Calculated properties

crystal, symmetry, system, method, remark, result
w-aluminium nitride, -, "Sc_Al-C_N, charge 0, spin 1/2, about C3v symmetry, nucleus: Al with 4 N at 1.88 to 1.89 Å, 4.24 Å from the atom with the most spin, mean of 6 alike", DD-PBE0 on HSE06 geometries, -, ²⁷Al quadrupolar coupling constant 1.40 MHz; net spin within the atom's Voronoi cell 0.002 electrons
clean Si(100)-p(2×2) (buckled dimers) + 13.5 F/nm², -, "one impact of a neutral 25 eV He atom, normal-incidence trajectory, lateral offset 0.72 Å from F (1.0 Å above top) and 1.81 Å from Si (0.2 Å below top), T = 0 K, evaluated when the force on the projectile is greatest", r²SCAN, "not checked against measurements; one trajectory, not a mean", potential energy with respect to the substrate at rest and the projectile at infinite separation 15.29 eV
gaseous Zr(NHtBu)(OMe)3, -, name: (tert-butylamido)trimethoxozirconium, binary-encounter-Bethe (BEB) theory on G0W0 levels//ωB97X-D3(BJ), not checked against measurements, total electron-impact ionization cross section at 10 eV 0.293 Å²; total electron-impact ionization cross section at 12 eV 1.57 Å²; total electron-impact ionization cross section at 15 eV 4.75 Å²; total electron-impact ionization cross section at 20 eV 12.3 Å²; total electron-impact ionization cross section at 30 eV 23.0 Å²; total electron-impact ionization cross section at 50 eV 32.1 Å²
initial TS of In–As bond oxidation in In(OH)2(H2O)–AsH2 (InAs cluster model) by H2O2 in aqueous solution, -, "2 further explicit waters, etchant at 1 mol/L, multistep oxidation; at this point: In-O forms and H transfer", B3LYP-D4/C-PCM, -, length of the In–As bond to the leaving group 2.580 Å; abs(ν_imag) 671 1/cm; In···O distance for the bond being formed 2.661 Å; attack angle relative to the bond to the leaving group 107 degrees
zircon (ZrSiO4), -, "Vac_Zr-F_O, charge 0, spin 1/2, about C1 symmetry, nucleus: Zr with 8 O at 2.13 to 2.28 Å, 4.16 Å from the atom with the most spin", r²SCAN on HSE06 geometries, this charge is never the stable one, quadrupolar coupling constant of ⁹¹Zr -15.8 MHz; net spin within the atom's Voronoi cell 0.000 electrons
InGaZnO4 (indium gallium zinc oxide), P2/m, "W_In defect, Ga and Zn ordered in rows, charge +1, spin 1, on the In site with 6 O at a mean 2.19 Å, about C2h symmetry, nucleus: W with 6 O at 2.02 to 2.13 Å, part of the defect and with the most spin", HSE, sensitive to the k-mesh, net spin within the atom's Voronoi cell 1.537 electrons; net s-electron spin within the atom's projector augmented-wave sphere 0.113 electrons; l = 1 component of the spin population in the atom's PAW sphere 0.004 electrons; Nd↑ − Nd↓ in the atom's PAW sphere 1.454 electrons; f component of the site's PAW-sphere spin magnetisation 0.001 electrons
transition state of the gas-phase protolysis Cu(hfac)(cod) + HI → Cu(cod)I + Hhfac, -, "singlet path; Hhfac: hexafluoroacetylacetone (enol), cod: 1,5-cyclooctadiene, hfac: hexafluoroacetylacetonate", ωB97X-D3(BJ), -, incipient H–O bond distance 1.71 Å; Mayer bond order of the forming H-O bond 0.06
β-gallia, -, "Be_Ga defect, gallium site having 4 oxygen neighbours, mean distance 1.84 Å, excess of spin-up over spin-down worth 2 μB at charge +1 and 1 μB at charge 0", DD-r²SCAN, the same atoms are lower as another defect; such values missed their lab check, "lattice relaxation energy in charge state +1, starting from the relaxed structure of charge state 0 1.33 eV; SHR in charge state +1, from the geometry of charge state 0 33; effective vibrational quantum ħΩ at charge +1 along the generalized coordinate Q between charge states +1 and 0 35 meV; lattice relaxation energy in charge state 0, starting from the relaxed structure of charge state +1 1.52 eV; SHR in charge state 0, from the geometry of charge state +1 35; effective vibrational quantum ħΩ at charge 0 along the generalized coordinate Q between charge states +1 and 0 39 meV"
SiC, P63mc, "interstitial N at the Si core of the Frank partial of vacancy type, 4H polytype, Burgers vector 1/4[0001], line along ⟨11-20⟩, fault plane (0001), lowest core structure found, one defect per 12.3 Å of line", HSE06 on r²SCAN geometries, "the same calculation in r2SCAN missed its lab check in Si; the clean core has a lower form, which was corrected for", "defect–dislocation binding energy at EF = EV + 0.59 eV, positive for attraction 5.37 eV; defect–dislocation binding energy at EF = EV + 2.27 eV, positive for attraction 5.09 eV"
the gas-phase abstraction Pt(CH3)3Cp + O → Pt(CH2)(CH3)2Cp + OH, -, -, PBE0-D3(BJ)//ωB97X-D3(BJ), the same calculation in ωB97M-V missed its lab check on transition metals' reaction enthalpies, enthalpy change from reactants to products at 298 K -20.1 kJ mol⁻¹
"amorphous mixed oxide of indium, gallium and zinc in the atomic proportions 1:1:2", -, "O atom (bonded to 2 In and 1 Zn at 1.93 to 2.07 Å), undefected host, quenched structure no. 7", r²SCAN with semicore states, such values missed their lab check; a learned potential made the glass, ¹⁷O C_Q 3.67 MHz
bare (1-102)-oriented α-Al2O3 substrate, -, "ordered monolayer of the amine C8H19N (R-NH2 → RNH2*, R = octyl), coverage 2.74 molecules nm⁻², 2 per surface cell", r²SCAN+rVV10 on rev-vdW-DF2 geometries, not checked against measurements, monolayer formation energy per molecule from the uncoated substrate and the vapor (negative values favorable) -2.40 eV
"bare α-quartz SiO2(0001), closed by siloxane bridges", -, "one impact of a neutral 25 eV H atom, incident along the normal, aimed at a point 0.1 Å from the highest Si atom, on a line that passes 1.57 Å from O at the top and 1.51 Å from O 0.1 Å below the top, slab at 0 K", r²SCAN molecular dynamics, "not checked against measurements; the pseudopotentials make the closest collision's repulsion too low; one trajectory, not a mean", reflected H kinetic energy 22.24 eV; final-to-initial energy ratio of scattered H 88.9 %; off-normal exit angle of the reflected H projectile 20 degrees; lab-frame scattering angle of reflected H w.r.t. its incident direction 160 degrees
near-interface Si dangling-bond defect in HfSiO4/Si(001) (three Si neighbors) after substitution of B for the undercoordinated atom, -, "0.6 Å deep in Si, interface 2, bottom Si(001)/HfSiO4 interface", HISS, one site in one model; not checked against measurements, passivation reaction energy (negative if exothermic) exchanging atoms with α-rhombohedral B and Si (Fermi level at mid-gap of Si) 0.53 eV
single Mn adatom on the Mo(211) surface, -, -, RPBE, the same calculation in r2SCAN+rVV10 missed its lab check on barriers, lowest hopping diffusion barrier 0.327 eV; barrier for replacement of a surface-layer atom by the adatom (exchange process) 1.444 eV
surface reaction N2H4(ads) → 2 NH2(ads) on Rh(111) with 1.9 preadsorbed Cp ligands per nm², -, 1.57 nm² cell, r²SCAN+rVV10//rev-vdW-DF2, not checked against measurements; the slab's lower magnetic state isn't used, ΔE of reaction with adsorbates at infinite separation -1.49 eV